We ran r2SCAN with HSE06 band edges on F on O's site in BaSrMgSi2O7 in P21 (site 2a at 0.24 0.69 0.13, in the growth that favours it most) and found that its formation energy with the Fermi level at midgap is 0.04 eV.
We ran r2SCAN with HSE06 band edges on Bi-site Sn (Sn_Bi) in Bi2Ge3O9 in P6_3/m, No. 176 (in the growth limit that most favours this defect) and found that its formation energy with the Fermi level at midgap is 1.72 eV.
We ran r2SCAN with HSE06 band edges on a missing Cu atom (v_Cu) in silver copper sulfide in Pnma, No. 62 (in the growth limit that most favours this defect) and found that its formation energy with the Fermi level at midgap is 0.04 eV.
We ran r2SCAN with HSE06 band edges on a missing Zn atom (v_Zn) in Ba2ZnO3 (barium zinc oxide) in C2/c, No. 15 (in the growth limit that most favours this defect) (remark: further charges may be stable) and found that its formation energy with the Fermi level at midgap is 0.45 eV.
When interstitial Ge (Ge_i) in chalcopyrite zinc germanium arsenide (in the growth limit that most favours this defect) is calculated with r2SCAN with HSE06 band edges, the formation energy with the Fermi level at midgap is 3.46 eV.
When Lu-site Zr (Zr_Lu) in Lu2Ti4O11 (lutetium titanium oxide) in C2/c, No. 15 (in the growth limit that most favours this defect) is calculated with r2SCAN with HSE06 band edges (remark: further charges may be stable), the formation energy with the Fermi level at midgap is -1.23 eV.
We ran r2SCAN with HSE06 band edges on Bi on Mg's site in BiMgVO5 in P21/c (in the growth that favours it most) (remark: further charges may be stable) and found that its formation energy with the Fermi level at midgap is 0.29 eV.
We ran r2SCAN with HSE06 band edges on Ca-site La (La_Ca) in BaCaO2 (barium calcium oxide) in Pnma, No. 62 (in the growth limit that most favours this defect) (remark: further charges may be stable) and found that its formation energy with the Fermi level at midgap is -1.11 eV.
When Cr on Cu's site in Y3CuGeSe7 in P63 (in the growth that favours it most) is calculated with r2SCAN with HSE06 band edges (remark: further charges may be stable), the formation energy with the Fermi level at midgap is 1.20 eV.
We ran r2SCAN with HSE06 band edges on a missing O atom (Va_O) in thortveitite-type zinc pyrovanadate (growth environment most conducive to this defect, lattice site 2c (0, 0, 0.5)) (remark: further charges may be stable; The perfect crystal gains by a distortion that a defect or a carrier set off in another calculation, so it is probably unstable at 0 K, and these numbers are for the undistorted form) and found that its formation energy with the Fermi level at midgap is -0.98 eV.
When O-site Cl (Cl_O) in Mg3Al14O24 (magnesium aluminum oxide) in Cm, No. 8 (2a site, fractional coordinates 0.27, 0, 0.63, growth limit where the defect forms most readily) is calculated with r2SCAN with HSE06 band edges (remark: further charges may be stable), the formation energy with the Fermi level at midgap is 0.85 eV.
When substitutional O (O_Se) in trigonal selenium in P3_121, No. 152 (in the growth limit that most favours this defect) is calculated with r2SCAN+rVV10 with HSE06 band edges, the formation energy with the Fermi level at midgap is 1.01 eV.